Computed values

Bi3 Cd2 Sb1 Si2 (C2) by r2SCAN => min. optical phonon freq. at Γ (imag. as negative) 22.53 cm-1
B1 Mg1 Pd1 Rh2 (P4/mmm) by HSE06 => min. optical phonon freq. at Γ (imag. as negative) 86.43 cm-1